Q: What does GGA-PBEsol give for Sn7Ge (space group #121) (remark: doubtful: the k-mesh, or the interpolation on it, may be too coarse)?
A: The lattice constant c is 6.305 Å.

Q: What does r²SCAN give for YNi2B2C (space group I4/mmm) (-1.2% biaxial strain in the (100) plane)?
A: The lattice constant c is 10.29 Å, the ρ_calc is 6.259 g/cm³, the average nearest-neighbor distance is 1.843 Å, the minimum distance from Y to its nearest neighbors is 2.488 Å, the maximum first-shell bond length around yttrium is 2.488 Å and the out-of-plane strain ε⊥ for the (100) orientation is 1.195 %.
In the lab, unstrained YNi2B2C (I4/mmm) shows a = 3.529, c = 10.538 Å (300 K).

Q: What does r2SCAN+D3(BJ) give for trigonal Se (space group P3121) (-3% biaxial strain in the (0001) plane) (remark: doubtful: two programs disagree under rev-vdW-DF2)?
A: The lattice constant c is 5.095 Å, the average nearest-neighbor distance is 2.395 Å, the minimum distance from Se to its nearest neighbors is 2.395 Å and the maximum first-shell bond length around selenium is 2.395 Å.
When unstrained Se (metallic, hexagonal A8, P3121) is measured, a = 4.364, c = 4.959 Å (298 K).

Task: estimate the r²SCAN result for hexagonal MgB2 (under uniaxial strain of +3% in the [11-20] direction).
Answer: lattice constant c 3.506 Å, ρ_calc 2.599 g/cm³, average nearest-neighbor distance 2.008 Å, minimum distance from Mg to its nearest neighbors 2.488 Å, maximum first-shell bond length around magnesium 2.519 Å and average Poisson strain -0.279 %
In experiments on unstrained MgB2 (AlB2 type, P6/mmm), a = 3.08, c = 3.51 Å. In experiments on unstrained MgB2 (P6/mmm), the density is 2.57 g/cm³.